Calculated properties

r2SCAN+rVV10 and r2SCAN run on HgK6Se4 in P63mc, No. 186 finished: maximum squared thickness-shear coupling factor = 13.5 %, highest transverse thin-film piezoelectric coefficient e_31,f = 0.47 C/m2, maximum thin-film energy harvesting figure of merit = 2.8 GPa
r2SCAN run on CdMgO2 in R3m, No. 160 finished: maximum squared thickness-shear coupling factor = 16.9 %, highest transverse thin-film piezoelectric coefficient e_31,f = 1.00 C/m2, maximum thin-film energy harvesting figure of merit = 13.1 GPa
r2SCAN run on BaO9Si4 in P321, No. 150 finished: maximum squared thickness-shear coupling factor = 0.0 %, highest transverse thin-film piezoelectric coefficient e_31,f = 0.03 C/m2, maximum thin-film energy harvesting figure of merit = 0 GPa
r2SCAN run on GeO4Si in I-4, No. 82 finished: maximum squared thickness-shear coupling factor = 4.0 %, highest transverse thin-film piezoelectric coefficient e_31,f = 0.33 C/m2, maximum thin-film energy harvesting figure of merit = 2.7 GPa